Calculated properties

β-Ga2O3, As_{O}, threefold (two tetrahedral Ga neighbors) O site, charge -1, As relaxed off the site; GGA-PBEsol; distance from As to Ga (the 2 nearest Ga among the neighbors of As and of its starting site) 2.25 Å; stretching force constant between As and Ga (the 2 nearest Ga among the neighbors of As and of its starting site) 12.9 eV/Å²; distance from As to Ga (the 3rd nearest Ga among the neighbors of As and of its starting site) 2.25 Å; stretching force constant between As and Ga (the 3rd nearest Ga among the neighbors of As and of its starting site) 13.7 eV/Å²